Q: What does r2SCAN with HSE06 band edges give for substitutional P on the Si site in 3C-SiC (space group F-43m, no. 216) (remark: further charges may be stable)?
A: The Ec − ε(1+/0) is 0.04 eV.
Measurements on SiC (4H, P63mc) find a defect level below the conduction band of 93 meV (for P, donor).

Q: What does r2SCAN with HSE06 band edges give for substitutional Y on the Zn site in wurtzite ZnO (remark: further charges may be stable)?
A: The Ec − ε(1+/0) is 0.03 eV.

Task: estimate the r2SCAN with HSE06 band edges result for substitutional Hf on the Ga site in ZnInGaO4 (space group R3m, no. 160) (remark: further charges may be stable).
Answer: Ec − ε(1+/0) 0.03 eV